First-principles data

r²SCAN+rVV10 run on antifluorite dirhodium phosphide (111) on top of rock-salt protactinium nitride (111) finished: interfacial work of separation = 4.44 J m-2, smallest cross-interface atomic separation = 2.46 Å, V_CPD = 1.52 eV
r²SCAN+rVV10 with HSE06 band edges run on R-3m CaCN2(11-20) on Fdd2 Ba3P4(010) finished: valence-band offset (CaCN2 minus Ba3P4) = -2.14 eV, conduction-band offset (CaCN2 minus Ba3P4) = 1.65 eV